bare (110)-oriented molybdenum surface, ordered monolayer of the thiol C4H10S (R-SH → RS* + ½ H2, R = butyl), areal density 3.58 nm⁻², 1-molecule supercell
functional: optB88-vdW on rev-vdW-DF2 geometries
remark: not checked against measurements; noisy by about 0.05 eV
work function of the uncoated surface: 4.86 eV

bare Au(111), ordered monolayer of the thiol C10H5F17S (R-SH → RS* + ½ H2, R = 1H,1H,2H,2H-perfluorodecyl), 2.75 molecules per nm², 1 per cell
functional: r²SCAN+rVV10 on rev-vdW-DF2 geometries
remark: not checked against measurements; without the herringbone reconstruction
work function of the uncoated surface: 5.28 eV

bare (111)-oriented copper surface, ordered monolayer of the carboxylic acid C12H22O2 (R-COOH → RCOO* + ½ H2, R = undec-10-enyl), areal density 5.21 nm⁻², 2-molecule supercell
functional: optB88-vdW on rev-vdW-DF2 geometries
remark: not checked against measurements; noisy by about 0.05 eV
work function of the uncoated surface: 5.09 eV

bare (110)-oriented tantalum surface, ordered monolayer of the carboxylic acid C13H26O2 (R-COOH → RCOO* + ½ H2, R = dodecyl), areal density 4.35 nm⁻², 1-molecule supercell
functional: BEEF-vdW on rev-vdW-DF2 geometries
remark: not checked against measurements
work function of the uncoated surface: 5.01 eV

bare Ru(0001), ordered monolayer of the thiol C11H22S (R-SH → RS* + ½ H2, R = undec-10-enyl), 3.97 molecules per nm², 1 per cell
functional: optB88-vdW on rev-vdW-DF2 geometries
remark: not checked against measurements; noisy by about 0.05 eV
work function of the uncoated surface: 5.32 eV

bare (111)-oriented iridium surface, ordered monolayer of the phosphonic acid C8H19O3P (R-PO(OH)2 → RPO3H* + ½ H2, R = octyl), areal density 3.93 nm⁻², 1-molecule supercell
functional: optB88-vdW on rev-vdW-DF2 geometries
remark: not checked against measurements; noisy by about 0.05 eV
work function of the uncoated surface: 5.77 eV

bare W(110), ordered monolayer of the thiol C6H5F9S (R-SH → RS* + ½ H2, R = 1H,1H,2H,2H-perfluorohexyl), 3.54 molecules per nm², 1 per cell
functional: optB88-vdW on rev-vdW-DF2 geometries
remark: not checked against measurements; noisy by about 0.05 eV
work function of the uncoated surface: 5.06 eV

bare Ag(111), ordered monolayer of the carboxylic acid C5H10O2 (R-COOH → RCOO* + ½ H2, R = butyl), 5.56 molecules per nm², 2 per cell
functional: optB88-vdW on rev-vdW-DF2 geometries
remark: not checked against measurements; noisy by about 0.05 eV
work function of the uncoated surface: 4.79 eV